Formula, Space group, Theory, Result
Mn2 Nb1 Ta1, "P4/mmm, no. 123", r²SCAN, plasma frequency 4.9 eV; Fermi velocity vF (rms) 0.71 ×10⁶ m/s; DOS at EF summed over both spin channels 0.26 per eV per atom; electron–phonon mass-enhancement parameter λ 0.13; transport e-ph coupling strength (λtr) 0.12; phonon energy at which the cumulative transport electron-phonon coupling reaches half its total 29 meV
La2Pd2Ag, P4/mbm, r²SCAN, plasma frequency 3.5 eV; Fermi velocity vF (rms) 0.38 ×10⁶ m/s; DOS at EF summed over both spin channels 0.77 per eV per atom; electron–phonon mass-enhancement parameter λ 0.61; transport e-ph coupling strength (λtr) 0.59; phonon energy at which the cumulative transport electron-phonon coupling reaches half its total 7.9 meV
Sc1 Te4, "P4/mcc, no. 124", r²SCAN, plasma frequency 3.0 eV; Fermi velocity vF (rms) 0.53 ×10⁶ m/s; DOS at EF summed over both spin channels 0.40 per eV per atom; electron–phonon mass-enhancement parameter λ 0.64; transport e-ph coupling strength (λtr) 0.65; phonon energy at which the cumulative transport electron-phonon coupling reaches half its total 9.7 meV
Co1 Si2 Tb1, "Cmcm, no. 63", r²SCAN, "a-axis plasma energy 5.0 eV; ħω_p,b 2.8 eV; c-axis plasma frequency 5.8 eV"